First-principles data

monoclinic ordered PtS₀.₇₅Se₁.₂₅ (Cm), two-dimensional crystal, number of layers: 2 by rVV10 (remark: doubtful) -> electron affinity 4.53 eV